First-principles data

Task: estimate the scalar-relativistic r²SCAN result for an isolated pair of neutral Mn and Ir atoms (lowest electronic state found).
Answer: energy of the next electron configuration found above the lowest (0.7 Å apart) 0.95 eV, energy of the next electron configuration found above the lowest (0.8 Å apart) 0.92 eV, energy of the next electron configuration found above the lowest (0.9 Å apart) 0.84 eV, energy of the next electron configuration found above the lowest (1 Å apart) 0.56 eV, energy of the next electron configuration found above the lowest (1.1 Å apart) 0.10 eV and energy of the next electron configuration found above the lowest (1.2 Å apart) 0.29 eV